formula	symmetry	system	method	remark	result
Ti	Im$\bar{3}$m	-	DFT-r2SCAN	-	density of states within about 0.4 eV of the Fermi level 2.165 states/eV per atom
RhPt$_{2}$	P$\bar{3}$m1	Pd-for-Rh substitution, +1.5% biaxial strain in the (0001) plane (cubic {111}), 25% Pd substitution	DFT-r2SCAN	-	density of states within about 0.4 eV of the Fermi level 1.549 states/eV per atom
TiTaSi$_{2}$	R$\bar{3}$m	-	DFT-PBE	-	density of states within about 0.4 eV of the Fermi level 0.567 states/eV per atom
TaMoC$_{2}$	P$\bar{6}$m2	Nb-for-Ta substitution, doped with 11.1% niobium	DFT (LDA)	-	density of states within about 0.4 eV of the Fermi level 0.527 states/eV per atom
RhGe	P63mc	(11-20) surface, 5.6 Å film	DFT-PBE	-	density of states within about 0.4 eV of the Fermi level 0.752 states/eV per atom
MgSi$_{2}$	R$\bar{3}$m	-	revPBE+D3(BJ)	doubtful	density of states within about 0.4 eV of the Fermi level 0.232 states/eV per atom
Ti$_{3}$VSi$_{8}$	C222	-	optB88-vdW	-	density of states within about 0.4 eV of the Fermi level 0.315 states/eV per atom
WMo3S4Te4	Pm	P substituting for S (site 3 of 4), 25% P	optB88-vdW	doubtful: the average over energy may be far from the value at the Fermi level itself, and can even change the other way	density of states within about 0.4 eV of the Fermi level 0.405 states/eV per atom
Pt$_{5}$Rh$_{3}$	I4/mmm	at a (001) biaxial strain of -0.5%	DFT-PBEsol	-	density of states within about 0.4 eV of the Fermi level 1.564 states/eV per atom
C15 NbCr$_{2}$	-	neutral Cr-on-Nb antisite, 24-atom simulation cell	DFT-PBE	-	density of states within about 0.4 eV of the Fermi level 1.063 states/eV per atom; spin polarisation near the Fermi level 13.03 %; net spin moment of the cell 3.442 μB; largest spin moment on one atom 2.271 μB
LaRu$_{3}$Si$_{2}$	P6/mmm	Ga-for-Si substitution, doped with 25% gallium	DFT (LDA)	-	density of states within about 0.4 eV of the Fermi level 0.922 states/eV per atom
Mg$_{6}$AgIn	P4/mmm	-	DFT-PBE	-	density of states within about 0.4 eV of the Fermi level 0.393 states/eV per atom
TiP-type ZrAs	-	P-for-As substitution (site 1 of 2), doped with 6.25% phosphorus	DFT-PBE	-	density of states within about 0.4 eV of the Fermi level 0.346 states/eV per atom
Nb$_{3}$V$_{2}$CN$_{4}$	Amm2	B-for-N substitution (site 2 of 4), doped with 12.5% boron	r2SCAN+rVV10	-	density of states within about 0.4 eV of the Fermi level 0.490 states/eV per atom
HfTi3Si4	Pmmm	-	DFT-PBEsol	-	density of states within about 0.4 eV of the Fermi level 0.569 states/eV per atom
Na$_{2}$Re$_{2}$AsP	P4mm	neutral vacant Re site, biaxial ε$_{∥}$ = +3% on (001), 24 atoms/cell	rSCAN	-	density of states within about 0.4 eV of the Fermi level 0.491 states/eV per atom